Crystal; Space group; Method; Result
CsMgCrCl6; P312, #149; r2SCAN+U+rVV10; "in-plane (ab) electron effective mass 13 m₀; electron effective mass along c 26 m₀"
Rb7O2I3; Cmmm, #65; r2SCAN+rVV10; "electron effective mass along c 0.30 m₀; effective electron mass in the a direction 0.36 m₀; electron m* (∥ b) 0.39 m₀"
KHg2RhF8; P2/m; r2SCAN; "electron m* (∥ b) 0.60 m₀; me* at 8° from a 0.71 m₀; conduction-band effective mass at 8° from the normal to the (001) plane 0.95 m₀"
CaLaMgNbO6; Cm, #8; r2SCAN; "electron m* (∥ b) 1.0 m₀; electron effective mass along c 2.4 m₀"
C4H12Cl3CuN2; C2/c; r2SCAN+rVV10; "electron effective mass in a direction tilted 7 degrees from the c axis 0.73 m₀; electron m* (∥ b) 0.84 m₀; effective mass of conduction electrons along a direction inclined 7° to the reciprocal lattice vector a* 1.1 m₀"
ZnCoPuO6; P-31c; r2SCAN+U; "in-plane (ab) electron effective mass 8.0 m₀; electron effective mass along c 6.7 m₀"
BaPtSeO6; P312, #149; r2SCAN; "in-plane (ab) electron effective mass 1.1 m₀; electron effective mass along c 2.3 m₀"
Cs3Nd2BiSe6; C2/m, #12; r2SCAN+rVV10; "conduction-band effective mass at 4° from the normal to the (001) plane 0.56 m₀; electron m* (∥ b) 0.64 m₀; me* at 4° from a 0.68 m₀"
Cs2Ga2TeS3; Cm, #8; r2SCAN+rVV10; "electron effective mass in a direction tilted 9 degrees from the c axis 0.53 m₀; electron m* (∥ b) 1.2 m₀; effective mass of conduction electrons along a direction inclined 9° to the reciprocal lattice vector a* 1.4 m₀"
RaSrBr4; R-3m, #166; r2SCAN+rVV10; "in-plane (ab) electron effective mass 0.32 m₀; electron effective mass along c 0.33 m₀"
Li5AlSi2O8; C2, #5; r2SCAN; "electron m* (∥ b) 0.53 m₀; effective electron mass at 15° to the [101] direction 0.56 m₀; effective electron mass at 24° to the [10−1] direction 0.59 m₀"
BH3Se; Pmc21, #26; r2SCAN+rVV10; "effective electron mass in the a direction 0.62 m₀; electron m* (∥ b) 0.69 m₀; electron effective mass along c 0.78 m₀"
C9H8N4O2S; P-1, #2; r2SCAN+rVV10; "effective electron mass at 6° to the [110] direction 3.8 m₀; effective electron mass at 12° to the [1−10] direction 6.7 m₀"
Mn3Sn(PO4)6; P1, #1; r2SCAN+U; effective electron mass at 14° to the [1−10] direction 14 m₀
RbInS2; C2/c; r2SCAN+rVV10; "conduction-band effective mass at 3° from the normal to the (001) plane 0.38 m₀; electron effective mass perpendicular to that direction 0.29 m₀"
Zn2Ge2As3P; C2, #5; r2SCAN; "effective mass of conduction electrons along a direction inclined 4° to the reciprocal lattice vector a* 0.084 m₀; electron effective mass in a direction tilted 4 degrees from the c axis 0.087 m₀; electron m* (∥ b) 0.089 m₀"
Ba2Ti3O8; C2/m, #12; r2SCAN; "electron m* (∥ b) 1.4 m₀; electron effective mass in a direction tilted 9 degrees from the c axis 5.8 m₀; effective mass of conduction electrons along a direction inclined 9° to the reciprocal lattice vector a* 22 m₀"
KV3O6(SeO3)2; P63, #173; r2SCAN; "in-plane (ab) electron effective mass 7.9 m₀; electron effective mass along c 27 m₀"
Sr2CoH5; I4mm, #107; r2SCAN; "in-plane (ab) electron effective mass 1.5 m₀; electron effective mass along c 1.9 m₀"
YSnF7; P21, #4; r2SCAN; "effective electron mass at 3° to the [10−1] direction 0.79 m₀; electron m* (∥ b) 0.82 m₀; effective electron mass at 15° to the [101] direction 0.95 m₀"
Cs8Sb2Se; Immm, #71; r2SCAN+rVV10; "electron effective mass along c 0.27 m₀; effective electron mass in the a direction 0.32 m₀; electron m* (∥ b) 0.37 m₀"
Rb2NaScBr6; I4/m; r2SCAN+rVV10; "in-plane (ab) electron effective mass 6.4 m₀; electron effective mass along c 3.2 m₀"
RbMnScSe3; Cmcm, #63; r2SCAN+rVV10; "electron effective mass along c 0.79 m₀; effective electron mass in the a direction 1.6 m₀"
K2LiGaSb2; Ibam; r2SCAN+rVV10; "effective electron mass in the a direction 0.47 m₀; electron m* (∥ b) 1.4 m₀; electron effective mass along c 1.9 m₀"
EuCm3(PO4)4; Cm; r2SCAN; electron m* (∥ b) 38 m₀
RbScPo2; R-3m, #166; r2SCAN+rVV10; "in-plane (ab) electron effective mass 0.58 m₀; electron effective mass along c 1.3 m₀"
C7HClKNO4; P21/c, #14; r2SCAN+rVV10; "effective electron mass at 12° to the [101] direction 2.3 m₀; effective electron mass at 14° to the [10−1] direction 9.6 m₀; electron m* (∥ b) 23 m₀"
W2SeS3; Pm; r2SCAN+rVV10; "me* at 15° from a 0.60 m₀; conduction-band effective mass at 15° from the normal to the (001) plane 0.60 m₀; electron m* (∥ b) 0.62 m₀"
PuSnBr5; P21/m, #11; r2SCAN+rVV10; electron m* (∥ b) 4.8 m₀
Li4GeSiO6; C2, #5; r2SCAN; "electron m* (∥ b) 0.58 m₀; me* at 10° from a 0.59 m₀; conduction-band effective mass at 10° from the normal to the (001) plane 0.97 m₀"
MgHfV2O6; P1; r2SCAN+U; "me* at 16° from b 14 m₀; conduction-band effective mass at 6° from the normal to the (001) plane 18 m₀"
K5BaH7; Cmcm, #63; r2SCAN; "electron m* (∥ b) 0.45 m₀; effective electron mass in the a direction 0.68 m₀; electron effective mass along c 2.5 m₀"